{"formula": "tetragonal Ga₅Co₄Rh", "sg": "P4/mmm, tetragonal", "case": "neutral V_Co (next to 6 Co and 8 Ga), 40-atom cell", "xc": "r²SCAN+rVV10", "near-Fermi-level density of states (DOS, window half-width ≈ 0.4 eV) [states/eV per atom]": 0.416, "spin polarization around the Fermi energy [%]": 14.76, "highest spin moment of any atom [μB]": 0.795}
{"formula": "orthorhombic Ag₁₀LaSr", "sg": "Pmmm, orthorhombic", "case": "Pd_Ag (site 2 of 5), 1 in 20", "xc": "PBEsol", "near-Fermi-level density of states (DOS, window half-width ≈ 0.4 eV) [states/eV per atom]": 0.475}
{"formula": "Ba3ScTi2O9", "sg": "P-3m1", "case": "neutral Ba vacancy (site 1 of 2), 30-atom cell", "xc": "HSE06", "near-Fermi-level density of states (DOS, window half-width ≈ 0.4 eV) [states/eV per atom]": 0.124, "highest spin moment of any atom [μB]": 0.856}
{"formula": "rhombohedral Pd₃RhTe₆", "sg": "R3, rhombohedral", "case": "In_Pd (site 2 of 3), 1 in 12", "xc": "vdW-DF2", "remark": "doubtful", "near-Fermi-level density of states (DOS, window half-width ≈ 0.4 eV) [states/eV per atom]": 0.513}
{"formula": "tetragonal FeHf₄Si", "sg": "P4/mcc, tetragonal", "xc": "r²SCAN+rVV10", "near-Fermi-level density of states (DOS, window half-width ≈ 0.4 eV) [states/eV per atom]": 0.932}
{"formula": "tetragonal Cu₂USi₂", "sg": "I4/mmm, tetragonal", "case": "Sr_U, 1 in 5", "xc": "PBEsol+SOC", "near-Fermi-level density of states (DOS, window half-width ≈ 0.4 eV) [states/eV per atom]": 1.039, "net spin magnetic moment per cell [μB]": 7.427, "highest spin moment of any atom [μB]": 1.676, "maximum absolute m_orb over all atomic sites [μB]": 2.343}
{"formula": "tetragonal GaAg₂GeTe₄", "sg": "I4̄, tetragonal", "case": "neutral Ge_Ag (site 1 of 2), 32-atom cell", "xc": "r²SCAN+SOC", "near-Fermi-level density of states (DOS, window half-width ≈ 0.4 eV) [states/eV per atom]": 0.320}
{"formula": "orthorhombic germanium(II) sulfide", "sg": "Amm2, orthorhombic", "xc": "r²SCAN+rVV10", "near-Fermi-level density of states (DOS, window half-width ≈ 0.4 eV) [states/eV per atom]": 0.064}
{"formula": "Sc2GeTe", "sg": "R-3m", "case": "As substituting for Te, 1 in 7", "xc": "AM05", "near-Fermi-level density of states (DOS, window half-width ≈ 0.4 eV) [states/eV per atom]": 0.316}
{"formula": "L12 SnPt₃", "sg": "Pm3̄m, cubic", "case": "W_Sn, 1 in 8", "xc": "r2SCAN", "near-Fermi-level density of states (DOS, window half-width ≈ 0.4 eV) [states/eV per atom]": 0.426}
{"formula": "tetragonal Ni₈Ta", "sg": "I4/mmm, tetragonal", "case": "Au_Ni (next to 11 Ni and 1 Ta), 1 in 24", "xc": "PBEsol", "near-Fermi-level density of states (DOS, window half-width ≈ 0.4 eV) [states/eV per atom]": 1.291, "spin polarization around the Fermi energy [%]": -3.59, "net spin magnetic moment per cell [μB]": 0.728, "highest spin moment of any atom [μB]": 0.055}
{"formula": "tetragonal NbNaRb₂OF₅", "sg": "I4mm, tetragonal", "case": "neutral V_Rb, 30-atom cell", "xc": "HSE06", "remark": "doubtful: the average over energy may be far from the value at the Fermi level itself, and can even change the other way", "near-Fermi-level density of states (DOS, window half-width ≈ 0.4 eV) [states/eV per atom]": 0.286}
{"formula": "tetragonal PtFeNb₁₄", "sg": "P4/mmm, tetragonal", "case": "neutral V_Nb (site 3 of 5), 32-atom cell", "xc": "PBEsol", "near-Fermi-level density of states (DOS, window half-width ≈ 0.4 eV) [states/eV per atom]": 0.854}
{"formula": "orthorhombic manganese ditelluride", "sg": "Cmcm, orthorhombic", "case": "neutral V_Mn, 24-atom cell", "xc": "r²SCAN+rVV10", "near-Fermi-level density of states (DOS, window half-width ≈ 0.4 eV) [states/eV per atom]": 0.275, "spin polarization around the Fermi energy [%]": 0.14, "net spin magnetic moment per cell [μB]": 3.677, "highest spin moment of any atom [μB]": 3.840}
{"formula": "cubic Ga₈Mn₈PdCo₁₅", "sg": "F4̄3m, cubic", "xc": "PBEsol", "remark": "doubtful", "near-Fermi-level density of states (DOS, window half-width ≈ 0.4 eV) [states/eV per atom]": 0.642}
{"formula": "trigonal TaZr₂SiC₄", "sg": "P3m1, trigonal", "case": "P_Si, 1 in 4", "xc": "HSE06", "near-Fermi-level density of states (DOS, window half-width ≈ 0.4 eV) [states/eV per atom]": 0.290}
{"formula": "β-molybdenum diboride", "case": "W_Mo, 1 in 8", "xc": "PBEsol", "near-Fermi-level density of states (DOS, window half-width ≈ 0.4 eV) [states/eV per atom]": 0.290}
{"formula": "YIrAsO", "sg": "P4/nmm", "case": "Pt substituting for Ir, 1 in 8", "xc": "HSE03", "near-Fermi-level density of states (DOS, window half-width ≈ 0.4 eV) [states/eV per atom]": 0.274}
{"formula": "Y3Sc2", "sg": "R-3m", "xc": "SOGGA11", "near-Fermi-level density of states (DOS, window half-width ≈ 0.4 eV) [states/eV per atom]": 1.731}
{"formula": "tetragonal ordered HfCuGe₀.₅Si₀.₅Bi", "sg": "P4̄m2, tetragonal", "xc": "LDA+SOC", "near-Fermi-level density of states (DOS, window half-width ≈ 0.4 eV) [states/eV per atom]": 0.281}
{"formula": "cubic yttrium hexaboride", "sg": "Pm3̄m, cubic", "case": "Mg_Y, 1 in 8", "xc": "HSE06", "near-Fermi-level density of states (DOS, window half-width ≈ 0.4 eV) [states/eV per atom]": 0.104}
{"formula": "monoclinic SnHgCu₂Se₂Te₂", "sg": "C2, monoclinic", "xc": "r2SCAN", "near-Fermi-level density of states (DOS, window half-width ≈ 0.4 eV) [states/eV per atom]": 0.114}
{"formula": "SrCo3Ge2", "sg": "P6/mmm", "case": "As substituting for Ge, 1 in 12", "xc": "r²SCAN+SOC", "near-Fermi-level density of states (DOS, window half-width ≈ 0.4 eV) [states/eV per atom]": 0.711}
{"formula": "Ba4SrCa2", "sg": "R-3m", "case": "Ta substituting for Ca, 12.5% Ta", "xc": "r²SCAN+SOC", "near-Fermi-level density of states (DOS, window half-width ≈ 0.4 eV) [states/eV per atom]": 1.361}
{"formula": "hexagonal Ir₃Ca₅S₁₂", "sg": "P6̄2m, hexagonal", "xc": "optB88-vdW", "near-Fermi-level density of states (DOS, window half-width ≈ 0.4 eV) [states/eV per atom]": 0.614}
{"formula": "tetragonal Al₂Zn₂La", "sg": "I4/mmm, tetragonal", "case": "neutral Laᵢ, 25-atom cell", "xc": "HSE06", "near-Fermi-level density of states (DOS, window half-width ≈ 0.4 eV) [states/eV per atom]": 0.295}
{"formula": "rhombohedral AgZn₂MgCu₁₄Ca₆", "sg": "R3m, rhombohedral", "xc": "r2SCAN", "near-Fermi-level density of states (DOS, window half-width ≈ 0.4 eV) [states/eV per atom]": 0.448, "ΔE_mix vs. R3̄m Ca₃Cu₇MgZn and R3̄m Ca₃Cu₇ZnAg [meV atom⁻¹]": -1.864}
{"formula": "tetragonal AgAuZr₆", "sg": "I4/mmm, tetragonal", "case": "neutral V_Au, 32-atom cell", "xc": "HSE06", "near-Fermi-level density of states (DOS, window half-width ≈ 0.4 eV) [states/eV per atom]": 0.682}
{"formula": "trigonal NbZrCN", "sg": "P3m1, trigonal", "case": "O_N, 25% O", "xc": "PBEsol", "near-Fermi-level density of states (DOS, window half-width ≈ 0.4 eV) [states/eV per atom]": 0.307}
{"formula": "orthorhombic GaCu₃Sr₄", "sg": "Pmm2, orthorhombic", "xc": "vdW-DF2", "near-Fermi-level density of states (DOS, window half-width ≈ 0.4 eV) [states/eV per atom]": 0.657}
{"formula": "cubic Cd₁₅NaO₁₆", "sg": "Im3̄m, cubic", "xc": "HSE06", "near-Fermi-level density of states (DOS, window half-width ≈ 0.4 eV) [states/eV per atom]": 0.407}
{"formula": "tetragonal ordered La₂Cu₃Zn₀.₅Cd₀.₅Sn₄", "sg": "I4̄2m, tetragonal", "xc": "r2SCAN", "near-Fermi-level density of states (DOS, window half-width ≈ 0.4 eV) [states/eV per atom]": 0.282, "ΔE_mix vs. P4̄m2 La₂Cu₃ZnSn₄ and P4̄m2 La₂Cu₃CdSn₄ [meV atom⁻¹]": 0.755}